Calculated properties

α-cristobalite SiO2(101) slab with single (Q3) silanols at a coverage of 4.9 nm⁻², surface O atom (bonded to Si, and to V of the adsorbate; 0.3 Å below the adsorbate-free surface's top heavy atom) beside the adsorbed product of the step O-VO(OiPr)2* → O-VHO(OiPr)* + Me2C=O (earlier: VO(OiPr)3 binds at O-H and loses OiPr as iPrOH), coverage 0.61 per nm²; r2SCAN+rVV10 (remark: the product may have lower forms); length of the O–Si bond: 1.62 Å; interatomic distance of the O-V bond (substrate to adsorbate): 1.77 Å